First-principles data

Formula	System	Method	Remark	Surface energy σ (mean of both faces, relative to the crystal and free HF and H2O at 0 K) [J/m²]	Formation energy relative to bulk rutile (P42/mnm) phase and gas-phase HF and H<sub>2</sub>O at 0 K [meV per cation]	ΔE per O → 2 F exchange vs. the bare slab (HF in, H<sub>2</sub>O out, negative if favorable) [eV]	Shift in bulk-based ionization potential from the bare-slab value (averaged over both surfaces) [eV]
substrate-free GeO<sub>2</sub> film (tetragonal rutile, P42/mnm) with (110) orientation and 4 layers of cations	2×1 cell, with 1 × (O replaced by 2 F) on each face per 36 Å² cell	one-shot HSE06 on r2SCAN+rVV10 orbitals and geometries	not checked against measurements	0.39	110.0	-1.415	0.59